Calculated properties

optB88-vdW run on HfZr12Zn3 (space group P4/mmm) finished: density of states within about 0.4 eV of the Fermi energy = 1.075 states/eV per atom
DFT-PBEsol run on Ti₄Si₂CN (space group P3̄m1), V_N⁰ center, 32-atom simulation cell finished: density of states within about 0.4 eV of the Fermi energy = 0.468 states/eV per atom
DFT-PBEsol run on TaCo₂Al (space group Fm3̄m), Sn_Co center, 1 in every 16 substituted finished: density of states within about 0.4 eV of the Fermi energy = 0.630 states/eV per atom, spin polarisation of the electronic states near the Fermi level = -25.50 %, total spin moment per cell = 13.97 μB, max. atomic spin moment m_s = 1.010 μB
DFT (r2SCAN) run on SnSi2Ge3 (space group P21), neutral Sn-on-Ge antisite (next to 1 Si and 3 Sn), 24-atom cell finished: density of states within about 0.4 eV of the Fermi energy = 0.103 states/eV per atom
mBEEF run on NbWMoS₆ (space group P3m1), As_S center (site 1 of 6), 1 in every 24 substituted finished: density of states within about 0.4 eV of the Fermi energy = 0.260 states/eV per atom
r²SCAN+SOC run on TaPt6Ga (space group P4/mmm) finished: density of states within about 0.4 eV of the Fermi energy = 0.283 states/eV per atom
r²SCAN+SOC run on Nb₅Ru₆Pt (space group C2/m), Ta_Nb center (site 3 of 3), 1 in every 10 substituted finished: density of states within about 0.4 eV of the Fermi energy = 0.662 states/eV per atom
DFT (r2SCAN) run on Zr2Ti3NbN6 (space group P3m1), Bi substituting for Zr (site 1 of 2), 1 in 8 finished: density of states within about 0.4 eV of the Fermi energy = 0.383 states/eV per atom
r²SCAN+SOC run on Sn₅Ge₇ (space group P3) finished: density of states within about 0.4 eV of the Fermi energy = 0.081 states/eV per atom
DFT-PBEsol run on CaPt₃B (space group P3̄1m), Caᵢ⁰ center, 30-atom simulation cell finished: density of states within about 0.4 eV of the Fermi energy = 0.333 states/eV per atom
rev-vdW-DF2 run on Pt₃Se₄Te₂ (space group R3) finished: density of states within about 0.4 eV of the Fermi energy = 0.364 states/eV per atom
SOGGA run on YCu₁₁Zn (space group P1̄) finished: density of states within about 0.4 eV of the Fermi energy = 0.376 states/eV per atom
DFT-PBEsol run on NiCu7 (space group P2/m), neutral Cu vacancy (site 3 of 5), 32-atom cell finished: density of states within about 0.4 eV of the Fermi energy = 0.483 states/eV per atom
DFT (r2SCAN) run on PdTl₂F₅ (space group P4/mmm) (remark: doubtful: the k-mesh, or the interpolation on it, may be too coarse) finished: density of states within about 0.4 eV of the Fermi energy = 0.097 states/eV per atom
DFT-PBEsol run on Nb₂W₃MoC₆ (space group Pmm2), V_Mo⁰ center, 48-atom simulation cell finished: density of states within about 0.4 eV of the Fermi energy = 0.412 states/eV per atom
hybrid DFT (HSE06) run on WMoPt2 (space group P4/mmm), Au substituting for Pt, 1 in 16 finished: density of states within about 0.4 eV of the Fermi energy = 0.528 states/eV per atom